r2SCAN on r2SCAN+rVV10 geometries gives a C atom (bonded to 3 H and C; C-C 1.52 Å) of intact adsorbed Hf(NEtMe)4 on fluorine-terminated (101) surface of α-cristobalite SiO2 with 4.9 F atoms/nm² (areal coverage of 0.61 per square nanometer) a Bader atomic charge q(C) in the electronic ground state of -0.02 e, a net Bader charge of the core-ionized carbon atom, core-hole charge included of -1.11 e and a Bader electrons gained by the adsorbate upon core-hole creation (overestimates the charge transfer) of 0.07.
r²SCAN predicts that carbon in an interstitial position (C_i) in nickel monosilicide (NiSi) in Pnma (secondary low-lying site, C bonded to 4 Si and 2 Ni, Ni sublattice distorted off its ideal sites, 0.78 Å from the nearest unrelaxed Ni site) has a Bader charge on C of -2.17 e and a QTAIM atomic basin volume of C of 12.6 Å³.